Computed values

Crystal & Symmetry & Case & Theory & Result \\
\hline
AgCu2SbTe4 & I-42m, #121 & - & TASK & DOS within ~0.2 eV of EF 0.158 states/eV per atom \\
Cu2PdZn3 & P4/mmm, #123 & - & MACE-MPA-0 (machine-learned potential) & E_f -0.24 eV/atom \\
ordered In0.75Ga0.25P0.75As0.25 & Pm, #6 & biaxially strained by -1.5% in the (001) plane & HSE06 & a-axis length 5.757 angstrom; b-axis length 4.061 angstrom; c-axis length 8.360 angstrom; density 4.945 g/cm3; avg. NN distance rNN 2.462 angstrom; minimum first-shell distance around In 2.522 angstrom \\
PtCuGa & P6_3/mmc, #194 & - & GGA-PBEsol & E_f -0.38 eV/atom \\
Pb7Ge9 & P3m1 & - & r²SCAN & volume per atom 30.6 Å3/atom \\
Nb3Al5 & Fmm2, #42 & - & SCAN & E_f -0.22 eV/atom \\
TlSrBr3 & R3c, #161 & - & LDA & volume per atom 35.6 Å3/atom \\
YFeSi & P4/nmm, #129 & - & r²SCAN & volume per atom 17.6 Å3/atom \\